CuAl2 (space group I4/mcm), free-standing 1.12 nm thick (101) film, 18 atomic layers, both faces Al-terminated and cut 0.34 Å above the next Cu layer, with 4.3 O atoms/nm² adsorbed in an ordered layer on the top face by r2SCAN → adsorption height of O relative to the highest film atom 0.92 Å, shortest O(ads)–Al interatomic distance 1.75 Å, shortest O(ads)–Cu interatomic distance 2.17 Å